Crystal; Functional; Modulus of rigidity [GPa]; Tensile modulus [GPa]
orthorhombic inverse perovskite Sr3SiO; r²SCAN; 36; 87